{"formula": "fluorinated monoclinic HfO₂(-111) surface (18.3 F/nm²)", "case": "surface Hf atom (bonded to 3 O and 4 F, and to F of the adsorbate; 2.1 Å below the adsorbate-free surface's top heavy atom) beside intact adsorbed BF3, coverage 0.76 per nm²", "xc": "HSE06 ΔSCF on r2SCAN+rVV10 geometries", "remark": "its lab check passed, but had no case like this; the surface is metastable, as it has a lower form; its calibration, in a metal, may not carry over; a bond of the surface opens; less sure for a transition metal in a compound", "core-level Hf 4f7/2 binding energy (from the vacuum level of the adsorbate-free surface, calibrated to one measured line) [eV]": 25.05}